DFT results

| formula | symmetry | functional | result | experimental value |
|---|---|---|---|---|
| Tl5Au3Rb | P6/mmm, No. 191 | DFT-r2SCAN | net magnetic moment μ 0.0 μB/atom | - |
| MnBeO2 | I-42d, No. 122 | DFT-r2SCAN | D_calc 4.28 g/cm³; decomposition energy ΔE_d (compound minus competing phases) 56 meV per atom; crystal binding energy relative to isolated atoms 5.56 eV/atom | - |
| SnPtI6 | P42/mcm, No. 132 | DFT-HSE06 | calculated band gap 0.0 eV | - |
| Mg3Fe2O4(OH)4 | P-3m1 | r²SCAN+rVV10 | volume 10 Å³ per atom | - |
| NaCs2SbBr6 | Fm-3m, No. 225 | DFT-r2SCAN | volume 37 Å³ per atom | - |
| Ni3Si(BO3)2(CO3)2 | R-3 | DFT-r2SCAN | volume 8 Å³ per atom | - |
| cubic SnBaO3 | Pm-3m, No. 221 | DFT-HSE06 | calculated band gap 2.6 eV | band gap = 3.1 eV (perovskite) |
| Bi2Mg2LiRb | P4/nmm, No. 129 | HSEsol | calculated lowest direct bandgap 1.14 eV; D_calc 5.14 g/cm³; decomposition energy ΔE_d (compound minus competing phases) 6 meV per atom | - |
| Li4RbBr5 | C2, No. 5 | DFT-r2SCAN | volume 29 Å³ per atom | - |
| TlTe | I4/mcm, No. 140 | DFT-HSE06 | calculated lowest direct bandgap 0.78 eV | - |
| Hf3MnN3 | P4/mmm, No. 123 | DFT-r2SCAN | net magnetic moment μ 0.3 μB/atom | - |
| FeCrVO7 | P-1 | r²SCAN+U | site magnetic moment (max.) 3.98 Bohr magnetons; magnetization 0.00 T; FM stabilisation energy against the most favourable competing order -5 meV per magnetic atom | - |
| OsVSi | Pnma, No. 62 | DFT-r2SCAN | net magnetic moment μ 0.0 μB/atom | - |
| FeMnO3 | Cm, No. 8 | DFT-r2SCAN | calculated band gap 0.4 eV | - |
| KFeO4Se | P1, No. 1 | DFT-PBE | volume 16 Å³ per atom | - |
| BeNa2Si5 | I-42d, No. 122 | DFT-PBE | volume 18 Å³ per atom | - |